Calculated properties

GGA-PBEsol gives a tungsten dopant on a chromium site (W(Cr)) in V4CrMn3 in P4/mmm (1 of 4 replaced) a substitution energy of 0.6 eV.